cubic ScPtCuSn [F-43m, cubic] (lattice fixed to that of ScPtCuGa) was studied in OFR2, where its N(E) within ~0.2 eV of E_F equals 0.317 states/eV per atom and its mean magnitude of the group velocity on the Fermi surface equals 5.175 10⁵ m/s. Within MS-PBEl, In2BiSb [P21/m] (+1.5% biaxial strain in the (100) plane) is found to have a N(E) within ~0.2 eV of E_F of 0.362 states/eV per atom. Zr5Tl [Amm2] was studied in DFT-r2SCAN, where its N(E) within ~0.2 eV of E_F equals 1.103 states/eV per atom and its E − E(Cmmm) equals 60.05 meV per atom. Within DFT-HSE06, hexagonal Pt2Al [P63/mmc, hexagonal] is found to have a N(E) within ~0.2 eV of E_F of 0.206 states/eV per atom.